Calculated properties

When ordered Sn0.25Si0.75O2 (C2/m) is calculated with PET-OMAD-S (machine-learned potential), the volume per atom is 8.8 Å³/atom.

We ran DFT-PBEsol on MoBiAs (C2/m) (remark: without LO-TO splitting) and found that its highest phonon wavenumber at q = 0 (without LO–TO splitting) is 270 1/cm.

We ran SevenNet-l3i5+D3(BJ) (machine-learned potential) on TeSeO4 (C2221) and found that its formation enthalpy is -0.87 eV per atom.

We ran DD-r2SCANH on Cs5AuO2S (P4/mmm) and found that its theoretical bandgap energy is 3.52 eV.

We ran DFT-PBEsol on ZnAlAsTe (R3m) and found that its formation enthalpy is -0.38 eV per atom.

When ordered Pd2Ge0.5Si0.5 (P4/mmm) is calculated with hybrid DFT (HSE06), the density of states within about 0.2 eV of the Fermi energy is 0.228 states/eV per atom.

When Ni2GeSb (P-6m2) is calculated with r2SCAN+rVV10, the formation enthalpy is -0.24 eV per atom.

When HfTiCN (I41md) is calculated with DFT-PBEsol, the density of states within about 0.2 eV of the Fermi energy is 0.293 states/eV per atom, the Voigt–Reuss–Hill shear modulus is 196.3 GPa, the Young's modulus (Voigt–Reuss–Hill average) is 473.1 GPa, the single-crystal elastic constant C11 is 579.2 GPa, the single-crystal elastic constant C12 is 117.1 GPa and the single-crystal elastic constant C13 is 118.1 GPa.